First-principles data

OH adsorbed on silicon-terminated CoSi2(111) after deposition of 16.1 at./nm² of silicon, periodic surface cell of 1.12 square nanometres | RPBE//rev-vdW-DF2 (remark: the same calculation in rev-vdW-DF2 missed its lab check on clean surfaces) | ΔEf [H2O(g)/H2(g) reference]: -0.76 eV | ΔE_ads relative to the clean surface (positive = weaker adsorption): -0.38 eV
a free-standing (11-20) film of 10 cation layers cut from wurtzite (P63mc) ZnO, at -2% biaxial strain, bare | r2SCAN+rVV10 (remark: the same calculation in HSE06 missed its lab check; the k-mesh can miss a band edge) | bulk-referenced ionization potential (average of the two surfaces): 6.17 eV
SiOCH, modeled as methylated amorphous SiO2 with 2.8 Si-CH3 and 1.4 OH per nm², reaction OH* + imidazole → N2C3H3* + H2O, surface cell area 1.45 nm², p = 10 Pa | transition-state theory on HSE06-D3(BJ)//r2SCAN+rVV10 (remark: not checked against measurements; one patch of a glass that a learned potential made; the slab may have a lower form) | Ea,des of the gaseous product at 250 °C (Arrhenius): 0.39 eV | lg(k_des/s⁻¹) for gaseous product desorption, T = 250 °C: 11.3
loss of one F atom from adsorbed Al(CH3)F2 to the W(110) surface, leaving Al(CH3)F* and F* | harmonic transition-state theory on optB88-vdW//rev-vdW-DF2 (remark: the same calculation in rev-vdW-DF2 missed its lab check on barriers) | log10 of the rate constant of the forward reaction in s⁻¹ at 200 °C: 6.3 | log10 of the rate constant of the forward reaction in s⁻¹ at 300 °C: 7.5 | log10 of the rate constant of the forward reaction in s⁻¹ at 400 °C: 8.4 | log10 kb (s⁻¹ per site, unit coverages) at 300 °C: 11.5 | log10 of the reaction probability per gas-surface collision at 300 °C: 0.0
gas-phase reaction TaF4Cl → TaF3Cl + F | PBE0-D3(BJ) | Ta-L bond length in the reactant (L = leaving ligand, bound through F): 1.872 Å | total WMBO to the leaving ligand: 0.81 | inverse compliance constant of the breaking bond: 449 N/m | net charge on the dissociating ligand in the undissociated reactant from Bader analysis: -0.67 e | electronic dissociation energy to frozen fragments: 645 kJ/mol
an extra Ag atom in amorphous Ti42C17N41, relaxed from the largest voids, mean over sites | r2SCAN (remark: this method missed its lab check; a learned potential made the glass; the glass settled further at some sites; single hops understate the barrier to diffusion) | activation energy of the lowest-barrier elementary jump: 1.14 eV | dissolution energy at the saddle point of the lowest-barrier hop, relative to bulk Ag: 2.61 eV
reaction Ru(acac)2* + O* → Ru(acac)* + CH3C(O)2CHC(CH3)O* on Ru(0001), acac: acetylacetonate | optB88-vdW//rev-vdW-DF2 (remark: this method puts whole depositions too far uphill) | reaction energy for separately adsorbed reactants and products: 1.25 eV
the gas-phase dissociative electron attachment e⁻ + CF2 → CF⁻ + F | B2GP-PLYP-D3(BJ)//ωB97X-D3(BJ) (remark: not checked against measurements) | thermochemical onset at 0 K: 4.75 eV
IrAl [Pm-3m], random substitution of iridium by aluminum, Ir-site fraction 24%, overall site fraction 11.8/100 | PBEsol (remark: a cell changed shape, which a film might not allow) | mass per unit volume: 10.7 g cm⁻³ | volume dilatation referred to a perfect lattice of as many sites (uncertain by no less than 0.5 percentage points): 4.3 %
an extra O atom in amorphous Ru50Ta50, in one cell, at the most stable site, with nearby atoms Ta 2.07, Ta 2.11, Ta 2.12, Ta 2.27, Ta 2.29 Å away | r2SCAN (remark: a learned potential made the glass) | ω_min of the three O vibrational modes in the frozen-host approximation: 323 1/cm | partial-Hessian vibrational frequency (only the O atom displaced, middle of three modes): 394 1/cm | frequency of the highest of three localized O vibrations with the host held fixed: 545 1/cm
Si at the Σ11 [1-10] symmetric tilt grain boundary with (113) boundary plane in fcc Rh, Rh-site substitution, solute areal density 8.35 nm⁻² | PBEsol + Landauer transport (remark: the same calculation in r2SCAN missed its lab check on pure metals' clean boundaries; the solute changed the boundary's structure; may not be converged) | increase in resistance-area product over the clean boundary: 0.33 fΩ m² | area-specific resistance: 0.531 fΩ m² | average reflection probability R: 55.4 % | Landauer–Büttiker conductance per unit area: 1.044 ×10¹⁵ S/m²
a-InGaZnO (In:Ga:Zn = 2:3:1), O vacancy (charge +1; the missing O was bonded to 2 In and 2 Ga; nearest metals Ga at 1.9 Å, In at 2.0 Å, In at 2.6 Å, Ga at 2.7 Å and Zn at 3.0 Å) | LAK on r2SCAN geometries (remark: not checked against measurements; a learned potential made the glass; this form is never the stable one in HSE06) | root-mean-square width of the entire electron spin resonance spectrum arising from indium, gallium and hydrogen hyperfine interactions: 137.5 mT | second-moment width √M2 of the full In, Ga and H ESR hyperfine envelope omitting the nucleus with the largest share of M2: 47.3 mT | participation ratio (PR) of the spin density as a fraction of a roughly 170-atom cell: 0.050
gaseous SiCl3(O2CH), name: trichloro(formato)silane | ωB97M-V//ωB97X-D3(BJ) | O(2p) character of the hole left by vertical ionisation: 79 % | Cl(3p) character of the hole left by vertical ionisation: 10 % | H(1s) character of the hole left by vertical ionisation: 8 % | RMS radius of the orbital vacated by vertical ionization: 1.6 Å
gas-phase reaction Co(Me-amd)2 → Co(CH3NC(CH3)N)(Me-amd) + CH3, Me-amd: N,N'-dimethylacetamidinate | r2SCAN-D4//PBE0-D3(BJ) (remark: not checked against measurements; a ground state's spin is unsure) | molar enthalpy of reaction at 298 K: 242.7 kJ/mol
gaseous (1,3-cyclohexadiene)(methylcyclopentadienyl)iridium (Ir(MeCp)(chd)), C atom (bonded to H, 2 C and Ir; C-C 1.42 to 1.43 Å, C-Ir 2.27 Å; one of 2 alike), single molecule in vacuum | PBEsol ΔSCF on r2SCAN+rVV10 geometries (remark: its lab check passed, but lacked some of these elements) | C 1s CEBE (vs. vacuum, calibrated to one measured line): 290.17 eV | ΔBE(C 1s) vs. gas-phase CH4 (reference C bonded to 4 H): -0.67 eV
RuAl(110) (clean surface), N atom (bonded to 2 C and Ti, and to Ru of the surface; one of 2 alike) of intact adsorbed Ti(NMe2)4, at a coverage of 1.00/nm² | PBEsol ΔSCF on r2SCAN+rVV10 geometries (remark: its lab check passed, but had no case like this) | N 1s core-level binding energy (CLBE, Fermi-level reference, aligned to one measured peak): 398.71 eV
HfSiO4 [I41/amd], vacancy of O, charge -3, spin 1/2, about Cs symmetry, nucleus: Hf with 8 O at 2.09 to 2.38 Å, 5.79 Å from the atom with the most spin | DD-PBE0 on HSE06 geometries (remark: hardly checked against measurements for such a metal; the state is in doubt; the orbital term is left out, and may be large; the isotropic part lacks core polarization) | ¹⁷⁷Hf Fermi contact hyperfine interaction: -5.28 MHz | axial part (A∥ − A_iso)/2 of the ¹⁷⁷Hf hyperfine tensor: -0.30 MHz
Ti2Cd [I4/mmm], r2SCAN structure | HSE06 + Boltzmann transport with a constant mean free path (remark: the same calculation in r2SCAN missed its lab check) | apparent carrier concentration from the magnitude of the mean Hall coefficient at 295 K: 1.38 ×10²² cm⁻³ | carrier Hall mobility normalised to a mean free path of 1 nm at 295 K: 1.98 cm2/V·s
amorphous In2O3, In atom (bonded to 5 O; 3.19 Å from the defect) at interstitial H (charge -1; as H on metal; nearest metals In at 1.9 Å, In at 2.0 Å, In at 2.9 Å, In at 3.0 Å and In at 3.2 Å) | LAK on r2SCAN geometries (remark: such values missed their lab check, which had only other elements; a learned potential made the glass; usually not the lowest form at this charge; the sign means little, as η is near 1) | C_Q (e²qQ/h) of ¹¹⁵In: -155 MHz
amorphous WO3 with 4.1 OH per nm² (a model of tungsten's native oxide), reaction Ru(EtCp)2 → Ru(EtCp)* + EtCp* (Ru(EtCp)2 = bis(ethylcyclopentadienyl)ruthenium), 1.46 nm² cell | rev-vdW-DF2//r2SCAN+rVV10 (remark: not checked against measurements; one patch of a glass that a learned potential made) | ΔE_rxn (separated reactants → adsorbed products): 0.84 eV
Ti2Ag [I4/mmm], at the r2SCAN equilibrium geometry | HSE06 + Boltzmann transport with a constant mean free path (remark: the same calculation in r2SCAN missed its lab check) | apparent carrier concentration from the magnitude of the mean Hall coefficient at 295 K: 4.30 ×10²² cm⁻³ | carrier Hall mobility normalised to a mean free path of 1 nm at 295 K: 0.931 cm2/V·s
interstitial H in amorphous In-Zn oxide (In:Zn = 1:2), 156-atom sample no. 5 | r2SCAN + transition-state theory (remark: a learned potential made the glass; not checked against measurements) | hydrogen/deuterium diffusion coefficient ratio, DH/DD, at 100 °C: 1.6 | hydrogen/deuterium diffusion coefficient ratio, DH/DD, at 200 °C: 1.5 | hydrogen/deuterium diffusion coefficient ratio, DH/DD, at 300 °C: 1.4 | hydrogen/deuterium diffusion coefficient ratio, DH/DD, at 400 °C: 1.4
an isolated pair of neutral Mn and Sb atoms, lowest electronic state found, relative to the separate atoms | scalar-relativistic r2SCAN (remark: not checked against measurements) | E_int at R = 1.3 Å: 46.12 eV | E_int at R = 1.4 Å: 29.83 eV | E_int at R = 1.5 Å: 19.31 eV | E_int at R = 1.6 Å: 12.40 eV | E_int at R = 1.8 Å: 4.233 eV | E_int at R = 2 Å: 0.529 eV
amorphous MoO3, OH coverage 4.1 nm⁻² (native MoOx model), reaction O-H* + MoCl5 → O-MoCl4* + HCl at a full inhibitor layer of 3-hexyne (bound by hexyne + H* → C6H11*; 2.7 per nm²), less one molecule per cell,, 1.46 nm² periodic slab model | optB88-vdW//r2SCAN+rVV10 (remark: not checked against measurements; one patch of a glass that a learned potential made) | overall energy change of reaction from isolated reactants to isolated products: -0.05 eV
a-InGaZnO4 model prepared by cooling at 3 K/ps, Zn atom (bonded to 4 O; to 5 O without the defect; 3.56 Å from the defect) at an O vacancy holding two H (charge +2; as one H on metal and a hydroxyl; the missing O was bonded to 2 In and 1 Ga; nearest metals Ga at 1.9 Å, In at 2.0 Å, In at 2.3 Å, Ga at 3.3 Å and Zn at 3.6 Å) | LAK on r2SCAN geometries (remark: such values missed their lab check; a learned potential made the glass) | C_Q (e²qQ/h) of ⁶⁷Zn: -26.4 MHz
monoclinic HfO2, C_i center, total spin moment of 0 μB in the 0 charge state and 1 μB in the -1 charge state, with a metastable structure in the -1 charge state | HISS (remark: a lower electronic state was found; one charge is never the lowest (negative U); such values missed their lab check) | E(q = 0, Req of q = -1) − E(q = 0, Req of q = 0): 2.04 eV | HR factor, q = 0, starting at the q = -1 geometry: 61 | effective phonon frequency ħΩ for charge state 0 in the 0/-1 configuration coordinate diagram: 31 meV | E(q = -1, Req of q = 0) − E(q = -1, Req of q = -1): 1.84 eV | HR factor, q = -1, starting at the q = 0 geometry: 59 | effective phonon frequency ħΩ for charge state -1 in the 0/-1 configuration coordinate diagram: 28 meV
a-InGaZnO (In:Ga:Zn = 2:1:1), O atom (bonded to 1 In, 1 Ga and 1 Zn; 3.57 Å from the defect) at interstitial H (charge -1; as H on metal; nearest metals In at 1.7 Å, In at 2.1 Å, Zn at 2.5 Å, In at 3.2 Å and In at 3.4 Å) | r2SCAN (remark: not checked against measurements; a learned potential made the glass; usually not the lowest form at this charge; includes a lasting rearrangement of the glass; without the cell's charged background, about 0.2 eV higher per unit of positive charge; with the core hole its sign may differ) | initial-state O 1s core-level binding energy shift relative to the O average in the defect-free film: 0.13 eV | ΔEB(O 1s, initial state) with respect to the same site in the defect-free cell: 0.09 eV
second transition state in the aqueous cleavage of the Ge-H bond of GeH2(GeH3)-H (a cluster model of germanium) by OH⁻, 3 further explicit waters, etchant at 1 mol/L, direct path with no adduct; at this point: H transfer | ωB97M-V/SMD//B3LYP-D4 | central Ge atomic charge (IAO): 0.68 e | intrinsic atomic orbital (IAO) charge of the departing hydrogen: -0.47 e
gaseous SiF3(dmp), name: (3-dimethylaminopropyl)trifluorosilane | ωB97M-V without VV10//ωB97X-D3(BJ) | dipole moment μ: 5.59 D
B1 TiC, B_i center, in the energetically most favorable arrangement on its migration route | PBEsol (remark: not checked against measurements) | relaxation volume: 6.9 Å3
a-InGaZnO (In:Ga:Zn = 1:1:4), O atom (bonded to 2 In and 1 Zn; 3.21 Å from the defect) at an O vacancy holding one H (charge +1; as H on metal; the missing O was bonded to 1 In and 2 Zn; nearest metals Zn at 1.8 Å, In at 2.0 Å, Zn at 3.0 Å, Zn at 3.1 Å and Ga at 3.1 Å) | LAK on r2SCAN geometries (remark: such values missed their lab check; a learned potential made the glass) | C_Q (e²qQ/h) of ¹⁷O: 5.67 MHz
wurtzite GaN alloyed with Nd at 4.17% of the cation sites, fully relaxed, single Ga46Nd2N48 SQS | r2SCAN+rVV10 (remark: not checked against measurements) | a-axis lattice parameter: 3.207 Å | lattice constant c: 5.212 Å